DFT results

With RPBE on r2SCAN geometries, we obtain for Si migration by the vacancy mechanism in TiSi2 (Fddd) (self-diffusion, axes a < b < c, rich limits set by the pure elements or spontaneous vacancies, ignoring other compounds) (remark: the same calculation in r2SCAN missed its lab check; diffusion in real samples may be far faster) an activation energy of diffusion with equilibrium vacancies (Ti-rich) of 2.00 eV and an activation energy of diffusion with equilibrium vacancies (Si-rich) of 2.77 eV.
Calculations on Mg diffusion by exchange with a vacancy in WC (P-6m2, no. 187) (substitutional on the W site, paired with a W vacancy, chemical potentials limited by the elemental phases or spontaneous vacancy formation, competing compounds neglected) with optB86b-vdW on r2SCAN geometries (remark: the same calculation in r2SCAN missed its lab check; may not be converged with the cell's size; diffusion in real samples may be far faster) yield an activation energy of diffusion with equilibrium vacancies (W-rich) of 9.25 eV and an activation energy of diffusion with equilibrium vacancies (C-rich) of 8.76 eV.
Calculations on Co diffusion by exchange with a vacancy in ZrN (Fm-3m, no. 225) (substitutional on the N site, paired with a N vacancy, chemical potentials limited by the elemental phases or spontaneous vacancy formation, competing compounds neglected) with PBEsol on r2SCAN geometries (remark: the same calculation in r2SCAN missed its lab check; diffusion in real samples may be far faster) yield an activation energy of diffusion with equilibrium vacancies (Zr-rich) of 2.89 eV and an activation energy of diffusion with equilibrium vacancies (N-rich) of 5.86 eV.
Calculations on Cu diffusion by exchange with a vacancy in ZrB2 (P6/mmm, no. 191) (substitutional on the Zr site, paired with a Zr vacancy, chemical potentials limited by the elemental phases or spontaneous vacancy formation, competing compounds neglected) with PBEsol on r2SCAN geometries (remark: the same calculation in r2SCAN missed its lab check; may not be converged with the cell's size; an upper bound; diffusion in real samples may be far faster) yield an activation energy of diffusion with equilibrium vacancies (Zr-rich) of 10.11 eV and an activation energy of diffusion with equilibrium vacancies (B-rich) of 6.87 eV.
With PBEsol on r2SCAN geometries, we obtain for Cu diffusion by exchange with a vacancy in TiAl3 (I4/mmm, no. 139) (substitutional on the Al site, paired with an Al vacancy, chemical potentials limited by the elemental phases or spontaneous vacancy formation, competing compounds neglected) (remark: the same calculation in r2SCAN missed its lab check; diffusion in real samples may be far faster) an activation energy of diffusion with equilibrium vacancies (Ti-rich) of 3.11 eV and an activation energy of diffusion with equilibrium vacancies (Al-rich) of 3.65 eV.
Calculations on Mo migration by the vacancy mechanism in Ti2N (P42/mnm) (on Ti's site, paired with a vacancy of Ti, rich limits set by the pure elements or spontaneous vacancies, ignoring other compounds) with PBEsol on r2SCAN geometries (remark: the same calculation in r2SCAN missed its lab check; diffusion in real samples may be far faster) yield an activation energy of diffusion with equilibrium vacancies (Ti-rich) of 7.11 eV and an activation energy of diffusion with equilibrium vacancies (N-rich) of 4.90 eV.
With DFT (r2SCAN), we obtain for W diffusion by exchange with a vacancy in TiB2 (P6/mmm, no. 191) (substitutional on the Ti site, paired with a Ti vacancy, chemical potentials limited by the elemental phases or spontaneous vacancy formation, competing compounds neglected) (remark: this method missed its lab check; may not be converged with the cell's size; diffusion in real samples may be far faster) an activation energy of diffusion with equilibrium vacancies (Ti-rich) of 12.36 eV and an activation energy of diffusion with equilibrium vacancies (B-rich) of 9.00 eV.
Calculations on Ti migration by the vacancy mechanism in HfN (Fm-3m) (on Hf's site, paired with a vacancy of Hf, rich limits set by the pure elements or spontaneous vacancies, ignoring other compounds) with RPBE on r2SCAN geometries (remark: the same calculation in r2SCAN missed its lab check; diffusion in real samples may be far faster) yield an activation energy of diffusion with equilibrium vacancies (Hf-rich) of 4.58 eV and an activation energy of diffusion with equilibrium vacancies (N-rich) of 3.82 eV.
With RPBE on r2SCAN geometries, we obtain for Ni diffusion by exchange with a vacancy in WSi2 (I4/mmm, no. 139) (substitutional on the W site, paired with a W vacancy, chemical potentials limited by the elemental phases or spontaneous vacancy formation, competing compounds neglected) (remark: the same calculation in r2SCAN missed its lab check; may not be converged with the cell's size; an upper bound; diffusion in real samples may be far faster) an activation energy of diffusion with equilibrium vacancies (W-rich) of 8.88 eV and an activation energy of diffusion with equilibrium vacancies (Si-rich) of 7.97 eV.
Calculations on Zn diffusion by exchange with a vacancy in Al3Sc (Pm-3m, no. 221) (substitutional on the Al site, paired with an Al vacancy, chemical potentials limited by the elemental phases or spontaneous vacancy formation, competing compounds neglected) with DFT (r2SCAN) (remark: this method missed its lab check; diffusion in real samples may be far faster) yield an activation energy of diffusion with equilibrium vacancies (Al-rich) of 2.62 eV and an activation energy of diffusion with equilibrium vacancies (Sc-rich) of 1.96 eV.
Calculations on Si diffusion by exchange with a vacancy in NiAl (Pm-3m, no. 221) (substitutional on the Al site, paired with an Al vacancy, chemical potentials limited by the elemental phases or spontaneous vacancy formation, competing compounds neglected) with PBEsol on r2SCAN geometries (remark: the same calculation in r2SCAN missed its lab check; an upper bound; diffusion in real samples may be far faster) yield an activation energy of diffusion with equilibrium vacancies (Ni-rich) of 2.71 eV and an activation energy of diffusion with equilibrium vacancies (Al-rich) of 3.83 eV.
With PBEsol on r2SCAN geometries, we obtain for Pt migration by the vacancy mechanism in TaSi2 (P6222) (on Ta's site, paired with a vacancy of Ta, rich limits set by the pure elements or spontaneous vacancies, ignoring other compounds) (remark: the same calculation in r2SCAN missed its lab check; an upper bound; diffusion in real samples may be far faster) an activation energy of diffusion with equilibrium vacancies (Ta-rich) of 8.64 eV and an activation energy of diffusion with equilibrium vacancies (Si-rich) of 6.90 eV.
Calculations on Si diffusion by exchange with a vacancy in TaC (Fm-3m, no. 225) (substitutional on the C site, paired with a C vacancy, chemical potentials limited by the elemental phases or spontaneous vacancy formation, competing compounds neglected) with PBEsol on r2SCAN geometries (remark: the same calculation in r2SCAN missed its lab check; diffusion in real samples may be far faster) yield an activation energy of diffusion with equilibrium vacancies (Ta-rich) of 3.07 eV and an activation energy of diffusion with equilibrium vacancies (C-rich) of 3.50 eV.
With DFT (r2SCAN), we obtain for Al migration by the vacancy mechanism in Ru (P63/mmc) (on Ru's site, paired with a vacancy of Ru) (remark: this method missed its lab check on differences between solutes) an activation energy of diffusion with equilibrium vacancies of 4.71 eV and an activation energy of diffusion at a fixed vacancy concentration of 1.89 eV.
Calculations on Au migration by the vacancy mechanism in Ta2N (P-31m) (on Ta's site, paired with a vacancy of Ta, rich limits set by the pure elements or spontaneous vacancies, ignoring other compounds) with optB86b-vdW on r2SCAN geometries (remark: the same calculation in r2SCAN missed its lab check; diffusion in real samples may be far faster) yield an activation energy of diffusion with equilibrium vacancies (Ta-rich) of 5.98 eV and an activation energy of diffusion with equilibrium vacancies (N-rich) of 4.43 eV.
Calculations on Si diffusion by exchange with a vacancy in NbN (P-6m2, no. 187) (substitutional on the N site, paired with a N vacancy, chemical potentials limited by the elemental phases or spontaneous vacancy formation, competing compounds neglected) with RPBE on r2SCAN geometries (remark: the same calculation in r2SCAN missed its lab check; diffusion in real samples may be far faster) yield an activation energy of diffusion with equilibrium vacancies (Nb-rich) of 4.76 eV and an activation energy of diffusion with equilibrium vacancies (N-rich) of 6.67 eV.
With RPBE on r2SCAN geometries, we obtain for W migration by the vacancy mechanism in TaN (P-6m2) (on Ta's site, paired with a vacancy of Ta, rich limits set by the pure elements or spontaneous vacancies, ignoring other compounds) (remark: the same calculation in r2SCAN missed its lab check; diffusion in real samples may be far faster) an activation energy of diffusion with equilibrium vacancies (Ta-rich) of 6.44 eV and an activation energy of diffusion with equilibrium vacancies (N-rich) of 4.55 eV.
With PBEsol on r2SCAN geometries, we obtain for Al diffusion by exchange with a vacancy in Mo2C (Pbcn, no. 60) (Mo-site substitution plus Mo vacancy, a < c < b cell convention, element-rich limits at the elemental phases or spontaneous vacancy onset, ignoring other compounds) (remark: the same calculation in r2SCAN missed its lab check; diffusion in real samples may be far faster) an activation energy of diffusion with equilibrium vacancies (Mo-rich) of 5.57 eV and an activation energy of diffusion with equilibrium vacancies (C-rich) of 5.27 eV.
With DFT (r2SCAN), we obtain for Mo migration by the vacancy mechanism in Re (P63/mmc) (on Re's site, paired with a vacancy of Re) (remark: this method missed its lab check on differences between solutes) an activation energy of diffusion with equilibrium vacancies of 4.74 eV and an activation energy of diffusion at a fixed vacancy concentration of 1.48 eV.
Calculations on Ag diffusion by exchange with a vacancy in CoSi2 (Fm-3m, no. 225) (substitutional on the Co site, paired with a Co vacancy, chemical potentials limited by the elemental phases or spontaneous vacancy formation, competing compounds neglected) with PBEsol on r2SCAN geometries (remark: the same calculation in r2SCAN missed its lab check; an upper bound; diffusion in real samples may be far faster) yield an activation energy of diffusion with equilibrium vacancies (Co-rich) of 4.52 eV and an activation energy of diffusion with equilibrium vacancies (Si-rich) of 2.78 eV.
With DFT (r2SCAN), we obtain for W diffusion by exchange with a vacancy in RuAl (Pm-3m, no. 221) (substitutional on the Al site, paired with an Al vacancy, chemical potentials limited by the elemental phases or spontaneous vacancy formation, competing compounds neglected) (remark: this method missed its lab check; the vacancy wasn't relaxed in its final electronic state; diffusion in real samples may be far faster) an activation energy of diffusion with equilibrium vacancies (Ru-rich) of 7.15 eV and an activation energy of diffusion with equilibrium vacancies (Al-rich) of 8.57 eV.
With optB86b-vdW on r2SCAN geometries, we obtain for Ga migration by the vacancy mechanism in CuAl2 (I4/mcm) (on Al's site, paired with a vacancy of Al, rich limits set by the pure elements or spontaneous vacancies, ignoring other compounds) (remark: the same calculation in r2SCAN missed its lab check; an upper bound; diffusion in real samples may be far faster) an activation energy of diffusion with equilibrium vacancies (Cu-rich) of 1.66 eV and an activation energy of diffusion with equilibrium vacancies (Al-rich) of 1.90 eV.
With optB86b-vdW on r2SCAN geometries, we obtain for Ni diffusion by exchange with a vacancy in TiTaN2 (I41/amd, no. 141) (atomically ordered alloy, impurity substituting for nitrogen and paired with a vacant nitrogen site) (remark: the same calculation in r2SCAN missed its lab check; diffusion in real samples may be far faster) an activation energy of diffusion with equilibrium vacancies (against N2) of 4.75 eV.
Calculations on Co diffusion by exchange with a vacancy in Ta (Im-3m, no. 229) (substituting for Ta, as a complex with a vacant Ta site) with DFT (r2SCAN) (remark: this method missed its lab check on differences between solutes) yield an activation energy of diffusion with equilibrium vacancies of 4.38 eV and an activation energy of diffusion at a fixed vacancy concentration of 1.21 eV.
With RPBE on r2SCAN geometries, we obtain for Cu diffusion by exchange with a vacancy in MoSi2 (I4/mmm, no. 139) (substitutional on the Mo site, paired with a Mo vacancy, chemical potentials limited by the elemental phases or spontaneous vacancy formation, competing compounds neglected) (remark: the same calculation in r2SCAN missed its lab check; may not be converged with the cell's size; an upper bound; diffusion in real samples may be far faster) an activation energy of diffusion with equilibrium vacancies (Mo-rich) of 9.17 eV and an activation energy of diffusion with equilibrium vacancies (Si-rich) of 7.79 eV.
With PBEsol on r2SCAN geometries, we obtain for Li diffusion by exchange with a vacancy in Ir (Fm-3m, no. 225) (substituting for Ir, as a complex with a vacant Ir site) (remark: the same calculation in r2SCAN missed its lab check on differences between solutes) an activation energy of diffusion with equilibrium vacancies of 4.44 eV and an activation energy of diffusion at a fixed vacancy concentration of 2.61 eV.
With optB86b-vdW on r2SCAN geometries, we obtain for Cu migration by the vacancy mechanism in Ta2C (P-3m1) (on Ta's site, paired with a vacancy of Ta, rich limits set by the pure elements or spontaneous vacancies, ignoring other compounds) (remark: the same calculation in r2SCAN missed its lab check; diffusion in real samples may be far faster) an activation energy of diffusion with equilibrium vacancies (Ta-rich) of 7.66 eV and an activation energy of diffusion with equilibrium vacancies (C-rich) of 6.67 eV.
With PBEsol on r2SCAN geometries, we obtain for Si diffusion by exchange with a vacancy in Nb (Im-3m, no. 229) (substituting for Nb, as a complex with a vacant Nb site) (remark: the same calculation in r2SCAN missed its lab check on differences between solutes) an activation energy of diffusion with equilibrium vacancies of 3.30 eV and an activation energy of diffusion at a fixed vacancy concentration of 0.44 eV.
With RPBE on r2SCAN geometries, we obtain for Ni diffusion by exchange with a vacancy in TiC (Fm-3m, no. 225) (substitutional on the C site, paired with a C vacancy, chemical potentials limited by the elemental phases or spontaneous vacancy formation, competing compounds neglected) (remark: the same calculation in r2SCAN missed its lab check; diffusion in real samples may be far faster) an activation energy of diffusion with equilibrium vacancies (Ti-rich) of 1.92 eV and an activation energy of diffusion with equilibrium vacancies (C-rich) of 2.42 eV.
Calculations on W diffusion by exchange with a vacancy in Ti2CN (I41/amd, no. 141) (atomically ordered alloy, impurity substituting for titanium and paired with a vacant titanium site) with DFT (r2SCAN) (remark: this method missed its lab check; diffusion in real samples may be far faster) yield an activation energy of diffusion with equilibrium vacancies (against bulk Ti) of 10.04 eV.